{"compound": "Hf–N bond-breaking step in wet etching of surface-oxidized hafnium nitride by aqueous H2O2 (Hf(OH)3-NH2 cluster, no O–O scission)", "system": "3 extra explicit H2O, [etchant] = 1 M, incoming ligand coordinates to the metal first", "method": "ωB97M-V/C-PCM//B3LYP-D4", "remark": "this method missed its lab check; includes the metal's uptake of water; the metal may hold too few waters", "Gibbs energy of the reactant complex relative to the separated reactants (25 °C) [kJ/mol]": -173.5, "Gibbs energy of the first transition state relative to the separated reactants (Hf-O forms, 25 °C) [kJ/mol]": -124.3, "Gibbs energy of the first intermediate relative to the separated reactants (with the bond whole and a new group other than water on the metal, 25 °C) [kJ/mol]": -155.6, "Gibbs energy of the second transition state relative to the separated reactants (2 H transfers, 25 °C) [kJ/mol]": -129.8, "Gibbs energy of the second intermediate relative to the separated reactants (with the bond whole and a new group other than water on the metal, 25 °C) [kJ/mol]": -175.0, "Gibbs energy of the third transition state relative to the separated reactants (Hf-O forms and 2 H transfers, 25 °C) [kJ/mol]": -152.9}
{"compound": "cleavage of the Ge–Si bond by aqueous H2F3⁻ in the GeH2(SiH3)-SiH3 cluster model of SiGe", "system": "adduct-free direct pathway, 1 M etchant, 3 added explicit waters", "method": "LC-ωPBE-D3(BJ)/SMD//B3LYP-D4", "remark": "this method missed its lab check", "Gibbs energy of the reactant complex relative to the separated reactants (25 °C) [kJ/mol]": 30.9, "Gibbs energy of the transition state relative to the separated reactants (Ge-F forms, Ge-Si breaks and 2 H transfers, 25 °C) [kJ/mol]": 181.5, "Gibbs energy of the product complex relative to the separated reactants (25 °C) [kJ/mol]": 32.8}
{"compound": "the aqueous cleavage of the Si-N bond of Si(OH)3-N(SiH3)2 (a cluster model of silicon nitride) by acid hydrolysis with H3O⁺", "system": "3 further explicit waters, etchant at 1 mol/L, associative path", "method": "ωB97M-V/C-PCM//B3LYP-D4", "remark": "this method missed its lab check", "Gibbs energy of the reactant complex relative to the separated reactants (25 °C) [kJ/mol]": 29.4, "Gibbs energy of the first transition state relative to the separated reactants (Si-O forms, 25 °C) [kJ/mol]": 56.0, "Gibbs energy of the intermediate relative to the separated reactants (adduct, 25 °C) [kJ/mol]": 49.5, "Gibbs energy of the second transition state relative to the separated reactants (Si-N breaks and H transfer, 25 °C) [kJ/mol]": 53.1, "Gibbs energy of the product complex relative to the separated reactants (25 °C) [kJ/mol]": -4.9}
{"compound": "neutral Ga–N bond hydrolysis in GaCl2(H2O)–NH2 (GaN cluster model) in water", "system": "hydrolyzed in pure water, 3 more waters included explicitly", "method": "ωB97M-V/C-PCM//B3LYP-D4", "remark": "this method missed its lab check; includes the metal's uptake of water; the metal may hold too few waters", "Gibbs energy of the reactant complex relative to the separated reactants (25 °C) [kJ/mol]": 15.5, "Gibbs energy of the transition state relative to the separated reactants (Ga-N breaks, 25 °C) [kJ/mol]": 44.1, "Gibbs energy of the product complex relative to the separated reactants (25 °C) [kJ/mol]": 4.2}
{"compound": "aqueous cleavage of the B-O bond of B(OH)2-OSi(OH)3 (a cluster model of borosilicate glass) by OH⁻ with N(CH3)4⁺", "system": "3 more waters included explicitly, 1 mol dm⁻³ etchant with its components already associated, proceeds associatively", "method": "LC-ωPBE-D3(BJ)/SMD//B3LYP-D4", "remark": "this method missed its lab check", "Gibbs energy of the reactant complex relative to the separated reactants (25 °C) [kJ/mol]": -26.2, "Gibbs energy of the first transition state relative to the separated reactants (B-O forms and H transfer, 25 °C) [kJ/mol]": 7.2, "Gibbs energy of the intermediate relative to the separated reactants (adduct, 25 °C) [kJ/mol]": -31.1, "Gibbs energy of the second transition state relative to the separated reactants (B-O breaks, 25 °C) [kJ/mol]": 7.0, "Gibbs energy of the product complex relative to the separated reactants (25 °C) [kJ/mol]": -29.0}
{"compound": "reaction of F⁻(aq) with the low-k SiOCH model cluster Si(CH3)(OH)2-OSiH3 that breaks the Si–O bond", "system": "with 3 extra explicit water molecules and 1 M etchant, via an associative route", "method": "PBE0-D3(BJ)/SMD//B3LYP-D4", "remark": "this method missed its lab check", "Gibbs energy of the reactant complex relative to the separated reactants (25 °C) [kJ/mol]": 14.2, "Gibbs energy of the first transition state relative to the separated reactants (Si-F forms, 25 °C) [kJ/mol]": 65.1, "Gibbs energy of the intermediate relative to the separated reactants (adduct, 25 °C) [kJ/mol]": 47.4, "Gibbs energy of the second transition state relative to the separated reactants (Si-O breaks, 25 °C) [kJ/mol]": 66.6, "Gibbs energy of the product complex relative to the separated reactants (25 °C) [kJ/mol]": 26.9}
{"compound": "Si-Si bond cleavage in SiH2(OH)-Si(OH)3 (a cluster model of silicon) by HF in aqueous solution", "system": "with 3 extra explicit water molecules and 1 M etchant, via an associative route", "method": "r²SCAN-D4/SMD//B3LYP-D4", "remark": "this method missed its lab check", "Gibbs energy of the reactant complex relative to the separated reactants (25 °C) [kJ/mol]": 2.1, "Gibbs energy of the first transition state relative to the separated reactants (Si-F forms and 2 H transfers, 25 °C) [kJ/mol]": 64.5, "Gibbs energy of the first intermediate relative to the separated reactants (adduct, 25 °C) [kJ/mol]": 44.4, "Gibbs energy of the second transition state relative to the separated reactants (Si-Si breaks, 25 °C) [kJ/mol]": 87.0, "Gibbs energy of the second intermediate relative to the separated reactants (with the bond broken and a new group on the center, 25 °C) [kJ/mol]": 67.4, "Gibbs energy of the product complex relative to the separated reactants (25 °C) [kJ/mol]": -120.3}
{"compound": "hydrolysis of the Ge-H bond of Ge(SiH3)2F-H (SiGe cluster model) in water", "system": "associative mechanism, in pure water, 3 extra water molecules treated explicitly", "method": "ωB97M-V/C-PCM//B3LYP-D4", "remark": "this method missed its lab check", "Gibbs energy of the reactant complex relative to the separated reactants (25 °C) [kJ/mol]": 17.4, "Gibbs energy of the intermediate relative to the separated reactants (adduct, 25 °C) [kJ/mol]": 14.1, "Gibbs energy of the second transition state relative to the separated reactants (Ge-H breaks and 4 H transfers, 25 °C) [kJ/mol]": 144.7, "Gibbs energy of the product complex relative to the separated reactants (25 °C) [kJ/mol]": 4.8}
{"compound": "Si–N bond-breaking reaction between H3PO4 and Si(OH)2-NH in the Si3N4 model ring Si(OH)2NH(SiH2NH) under aqueous conditions", "system": "with 3 extra explicit water molecules and 1 M etchant, via an associative route", "method": "PBE0-D3(BJ)/SMD//B3LYP-D4", "remark": "this method missed its lab check", "Gibbs energy of the reactant complex relative to the separated reactants (25 °C) [kJ/mol]": -4.9, "Gibbs energy of the intermediate relative to the separated reactants (adduct, 25 °C) [kJ/mol]": -53.1, "Gibbs energy of the second transition state relative to the separated reactants (Si-N breaks, 25 °C) [kJ/mol]": -49.7, "Gibbs energy of the product complex relative to the separated reactants (25 °C) [kJ/mol]": -121.0}
{"compound": "aqueous cleavage of the Si-Si bond of Si(OSiH3)(SiH3)(OH)-SiH3 (a cluster model of silicon with oxygen) by HF2⁻", "system": "with 3 extra explicit water molecules and 1 M etchant, via an associative route", "method": "r²SCAN-D4/SMD//B3LYP-D4", "remark": "this method missed its lab check", "Gibbs energy of the reactant complex relative to the separated reactants (25 °C) [kJ/mol]": 14.8, "Gibbs energy of the first transition state relative to the separated reactants (Si-F forms and 2 H transfers, 25 °C) [kJ/mol]": 30.6, "Gibbs energy of the first intermediate relative to the separated reactants (adduct, 25 °C) [kJ/mol]": 27.5, "Gibbs energy of the second transition state relative to the separated reactants (Si-Si breaks, 25 °C) [kJ/mol]": 48.4, "Gibbs energy of the second intermediate relative to the separated reactants (with the bond broken and a new group on the center, 25 °C) [kJ/mol]": 30.7, "Gibbs energy of the third transition state relative to the separated reactants (H transfer, 25 °C) [kJ/mol]": 30.9}
{"compound": "the aqueous oxidation of the Si-H bond of Si(GeH3)2(SiH3)-H (a cluster model of SiGe) by H2O2", "system": "3 further explicit waters, etchant at 1 mol/L, multistep oxidation", "method": "ωB97M-V/SMD//B3LYP-D4", "remark": "this method missed its lab check", "Gibbs energy of the reactant complex relative to the separated reactants (25 °C) [kJ/mol]": 30.4, "Gibbs energy of the intermediate relative to the separated reactants (adduct, 25 °C) [kJ/mol]": 106.4, "Gibbs energy of the second transition state relative to the separated reactants (H-O forms, Si-H breaks and O-O breaks, 25 °C) [kJ/mol]": 144.3, "Gibbs energy of the product complex relative to the separated reactants (25 °C) [kJ/mol]": -383.0}
{"compound": "aqueous cleavage of the B-O bond of [B(OH)3-OSiH3]⁻ (a cluster model of borosilicate glass) by water (helped by H3PO4)", "system": "3 extra explicit H2O, [etchant] = 1 M, dissociative mechanism", "method": "ωB97M-V/SMD//B3LYP-D4", "remark": "this method missed its lab check", "Gibbs energy of the reactant complex relative to the separated reactants (25 °C) [kJ/mol]": -19.5, "Gibbs energy of the first transition state relative to the separated reactants (B-O breaks and 2 H transfers, 25 °C) [kJ/mol]": -0.5, "Gibbs energy of the intermediate relative to the separated reactants (with the bond broken and nothing in its place, 25 °C) [kJ/mol]": -36.8, "Gibbs energy of the second transition state relative to the separated reactants (B-O forms, 25 °C) [kJ/mol]": 4.6, "Gibbs energy of the product complex relative to the separated reactants (25 °C) [kJ/mol]": 0.9}
{"compound": "neutral Si–Ge bond hydrolysis in Si(OH)3–GeH3 (SiGe cluster model) in water", "system": "associative mechanism, in pure water, 3 extra water molecules treated explicitly", "method": "ωB97M-V/SMD//B3LYP-D4", "remark": "this method missed its lab check", "Gibbs energy of the reactant complex relative to the separated reactants (25 °C) [kJ/mol]": 15.9, "Gibbs energy of the first intermediate relative to the separated reactants (adduct, 25 °C) [kJ/mol]": 54.6, "Gibbs energy of the second transition state relative to the separated reactants (Si-Ge breaks and H transfer, 25 °C) [kJ/mol]": 79.6, "Gibbs energy of the second intermediate relative to the separated reactants (with the bond broken and a new group on the center, 25 °C) [kJ/mol]": 50.7, "Gibbs energy of the product complex relative to the separated reactants (25 °C) [kJ/mol]": -83.2}
{"compound": "aqueous cleavage of the Hf-O bond of Hf(OH)3-OY(OH)2(H2O) (a cluster model of doped or mixed HfO2) by HF2⁻", "system": "3 extra explicit H2O, [etchant] = 1 M, incoming ligand coordinates to the metal first", "method": "PBE0-D3(BJ)/SMD//B3LYP-D4", "remark": "this method missed its lab check; includes the metal's uptake of water; the metal may hold too few waters; forms with a further bridge, which can be much lower, were left out", "Gibbs energy of the reactant complex relative to the separated reactants (25 °C) [kJ/mol]": -78.9, "Gibbs energy of the first transition state relative to the separated reactants (Hf-F forms, 25 °C) [kJ/mol]": -46.6, "Gibbs energy of the first intermediate relative to the separated reactants (with the bond whole and a new group other than water on the metal, 25 °C) [kJ/mol]": -119.0, "Gibbs energy of the second transition state relative to the separated reactants (H transfer, 25 °C) [kJ/mol]": -88.2, "Gibbs energy of the second intermediate relative to the separated reactants (with the bond whole and a new group other than water on the metal, 25 °C) [kJ/mol]": -91.1, "Gibbs energy of the product complex relative to the separated reactants (25 °C) [kJ/mol]": -128.4}
{"compound": "H2PO4⁻-assisted hydrolysis of the Si–O bond in Si(OH)2F-OSiH3 (SiO2 cluster model) in aqueous solution", "system": "with 3 extra explicit water molecules and 1 M etchant, via an associative route", "method": "LC-ωPBE-D3(BJ)/SMD//B3LYP-D4", "remark": "this method missed its lab check", "Gibbs energy of the reactant complex relative to the separated reactants (25 °C) [kJ/mol]": -4.5, "Gibbs energy of the first transition state relative to the separated reactants (Si-O forms, 25 °C) [kJ/mol]": 41.9, "Gibbs energy of the first intermediate relative to the separated reactants (adduct, 25 °C) [kJ/mol]": 22.6, "Gibbs energy of the second intermediate relative to the separated reactants (adduct, 25 °C) [kJ/mol]": 27.8, "Gibbs energy of the third transition state relative to the separated reactants (Si-O breaks and H transfer, 25 °C) [kJ/mol]": 48.7, "Gibbs energy of the product complex relative to the separated reactants (25 °C) [kJ/mol]": 12.4}
{"compound": "Zr-O scission by HO2⁻(aq) (no O-O scission in the anion, ZrO2 modeled as the cluster Zr(OH)3-OZr(OH)3)", "system": "3 extra explicit H2O, [etchant] = 1 M, incoming ligand coordinates to the metal first", "method": "LC-ωPBE-D3(BJ)/SMD//B3LYP-D4", "remark": "this method missed its lab check; includes the metal's uptake of water; the metal may hold too few waters; forms with a further bridge, which can be much lower, were left out", "Gibbs energy of the reactant complex relative to the separated reactants (25 °C) [kJ/mol]": -65.1, "Gibbs energy of the first intermediate relative to the separated reactants (with the bond whole and a new group other than water on the metal, 25 °C) [kJ/mol]": -77.6, "Gibbs energy of the second transition state relative to the separated reactants (H transfer, 25 °C) [kJ/mol]": -76.2, "Gibbs energy of the second intermediate relative to the separated reactants (with the bond whole and a new group other than water on the metal, 25 °C) [kJ/mol]": -89.4, "Gibbs energy of the third transition state relative to the separated reactants (Zr-O forms and H transfer, 25 °C) [kJ/mol]": -70.4, "Gibbs energy of the third intermediate relative to the separated reactants (with the bond whole and a new group other than water on the metal, 25 °C) [kJ/mol]": -101.8}
{"compound": "aqueous reaction of HCl with Si(NH2)2(OH)–NHSiH3 (a molecular model of silicon nitride) to cleave the Si–N linkage", "system": "3 more waters included explicitly, 1 mol dm⁻³ etchant with its components already associated, proceeds associatively", "method": "ωB97M-V/C-PCM//B3LYP-D4", "remark": "this method missed its lab check", "Gibbs energy of the reactant complex relative to the separated reactants (25 °C) [kJ/mol]": -38.8, "Gibbs energy of the first transition state relative to the separated reactants (Si-O forms and 3 H transfers, 25 °C) [kJ/mol]": 27.4, "Gibbs energy of the first intermediate relative to the separated reactants (adduct, 25 °C) [kJ/mol]": -87.4, "Gibbs energy of the second transition state relative to the separated reactants (3 H transfers, 25 °C) [kJ/mol]": 5.8, "Gibbs energy of the second intermediate relative to the separated reactants (adduct, 25 °C) [kJ/mol]": -57.8, "Gibbs energy of the third transition state relative to the separated reactants (Si-Cl forms, 25 °C) [kJ/mol]": 21.3}
{"compound": "the aqueous cleavage of the Si-N bond of SiF3-N(SiH3)2 (a cluster model of silicon nitride) by F⁻ with NH4⁺", "system": "3 further explicit waters, etchant at 1 mol/L, its parts already together, associative path", "method": "ωB97M-V/C-PCM//B3LYP-D4", "remark": "this method missed its lab check", "Gibbs energy of the reactant complex relative to the separated reactants (25 °C) [kJ/mol]": 35.6, "Gibbs energy of the first intermediate relative to the separated reactants (adduct, 25 °C) [kJ/mol]": -31.5, "Gibbs energy of the second transition state relative to the separated reactants (Si-O forms, 25 °C) [kJ/mol]": -5.7, "Gibbs energy of the second intermediate relative to the separated reactants (adduct, 25 °C) [kJ/mol]": -10.1, "Gibbs energy of the third transition state relative to the separated reactants (H transfer, 25 °C) [kJ/mol]": 8.8, "Gibbs energy of the third intermediate relative to the separated reactants (adduct, 25 °C) [kJ/mol]": -5.1}
{"compound": "aqueous cleavage of the Si-O bond of SiH2(SiH3)-OH (a cluster model of silicon) by HF with H3O⁺", "system": "3 more waters included explicitly, 1 mol dm⁻³ etchant with its components already associated, proceeds associatively", "method": "DLPNO-CCSD(T)/CBS//B3LYP-D4 plus ωB97M-V/SMD solvation", "remark": "this method missed its lab check", "Gibbs energy of the reactant complex relative to the separated reactants (25 °C) [kJ/mol]": 26.2, "Gibbs energy of the first transition state relative to the separated reactants (Si-F forms and 2 H transfers, 25 °C) [kJ/mol]": 55.4, "Gibbs energy of the intermediate relative to the separated reactants (adduct, 25 °C) [kJ/mol]": 14.4, "Gibbs energy of the product complex relative to the separated reactants (25 °C) [kJ/mol]": -1.1}
{"compound": "cleavage of the Sn–O bond by aqueous H2PO4⁻ in the Sn(OH)3-OSn(OH)3 cluster model of SnO2", "system": "3 extra explicit H2O, [etchant] = 1 M, incoming ligand coordinates to the metal first", "method": "ωB97M-V/C-PCM//B3LYP-D4", "remark": "this method missed its lab check; includes the metal's uptake of water; the metal may hold too few waters; forms with a further bridge, which can be much lower, were left out", "Gibbs energy of the reactant complex relative to the separated reactants (25 °C) [kJ/mol]": -62.3, "Gibbs energy of the first transition state relative to the separated reactants (Sn-O forms, 25 °C) [kJ/mol]": -60.7, "Gibbs energy of the intermediate relative to the separated reactants (with the bond whole and a new group other than water on the metal, 25 °C) [kJ/mol]": -118.9, "Gibbs energy of the second transition state relative to the separated reactants (Sn-O breaks, 25 °C) [kJ/mol]": -80.9, "Gibbs energy of the product complex relative to the separated reactants (25 °C) [kJ/mol]": -83.2}
{"compound": "Si–C bond cleavage in the SiC or SiCO cluster model Si(CH2SiH3)2(OH)-CH2SiH3 by HF2⁻ in aqueous solution", "system": "with 3 extra explicit water molecules and 1 M etchant, via an associative route", "method": "PBE0-D3(BJ)/SMD//B3LYP-D4", "remark": "this method missed its lab check", "Gibbs energy of the reactant complex relative to the separated reactants (25 °C) [kJ/mol]": 18.5, "Gibbs energy of the first transition state relative to the separated reactants (Si-F forms, 25 °C) [kJ/mol]": 86.0, "Gibbs energy of the intermediate relative to the separated reactants (adduct, 25 °C) [kJ/mol]": 69.9, "Gibbs energy of the second transition state relative to the separated reactants (Si-C breaks and H transfer, 25 °C) [kJ/mol]": 156.8, "Gibbs energy of the product complex relative to the separated reactants (25 °C) [kJ/mol]": -65.4}
{"compound": "aqueous cleavage of the Si-O bond of SiF2-O in the ring SiF2O(SiH2O)3 (a cluster model of SiO2) by acid hydrolysis with H3O⁺", "system": "with 3 extra explicit water molecules and 1 M etchant, via an associative route", "method": "ωB97M-V/C-PCM//B3LYP-D4", "remark": "this method missed its lab check; probably too high, as the hydronium must stay beside the bond", "Gibbs energy of the reactant complex relative to the separated reactants (25 °C) [kJ/mol]": 47.7, "Gibbs energy of the first transition state relative to the separated reactants (Si-O forms, 25 °C) [kJ/mol]": 89.8, "Gibbs energy of the first intermediate relative to the separated reactants (adduct, 25 °C) [kJ/mol]": 85.6, "Gibbs energy of the second transition state relative to the separated reactants (H transfer, 25 °C) [kJ/mol]": 105.5, "Gibbs energy of the second intermediate relative to the separated reactants (adduct, 25 °C) [kJ/mol]": 92.5, "Gibbs energy of the third transition state relative to the separated reactants (H transfer, 25 °C) [kJ/mol]": 96.7}
{"compound": "aqueous cleavage of the Si-H bond of Si-H on the dimer of a nine-atom cage cut from Si(100) and capped with H (a cluster model of silicon) by F⁻", "system": "with 3 extra explicit water molecules and 1 M etchant, via an associative route", "method": "PBE0-D3(BJ)/SMD//B3LYP-D4", "remark": "this method missed its lab check", "Gibbs energy of the reactant complex relative to the separated reactants (25 °C) [kJ/mol]": 31.3, "Gibbs energy of the first transition state relative to the separated reactants (Si-O forms and 2 H transfers, 25 °C) [kJ/mol]": 100.0, "Gibbs energy of the first intermediate relative to the separated reactants (adduct, 25 °C) [kJ/mol]": 95.9, "Gibbs energy of the second transition state relative to the separated reactants (Si-F forms, Si-O breaks and 3 H transfers, 25 °C) [kJ/mol]": 146.2, "Gibbs energy of the second intermediate relative to the separated reactants (adduct, 25 °C) [kJ/mol]": 54.1, "Gibbs energy of the third transition state relative to the separated reactants (Si-H breaks and H transfer, 25 °C) [kJ/mol]": 129.8}
{"compound": "the aqueous oxidation of the Si-Si bond of Si(OH)3-SiH3 (a cluster model of silicon) by H2O2 with HF", "system": "3 further explicit waters, etchant at 1 mol/L, its parts already together, multistep oxidation", "method": "LC-ωPBE-D3(BJ)/SMD//B3LYP-D4", "remark": "this method missed its lab check", "Gibbs energy of the reactant complex relative to the separated reactants (25 °C) [kJ/mol]": 16.6, "Gibbs energy of the first transition state relative to the separated reactants (Si-O forms and H transfer, 25 °C) [kJ/mol]": 68.9, "Gibbs energy of the intermediate relative to the separated reactants (adduct, 25 °C) [kJ/mol]": 69.2, "Gibbs energy of the second transition state relative to the separated reactants (Si-O forms, Si-Si breaks, O-O breaks and 2 H transfers, 25 °C) [kJ/mol]": 118.4, "Gibbs energy of the product complex relative to the separated reactants (25 °C) [kJ/mol]": -529.4}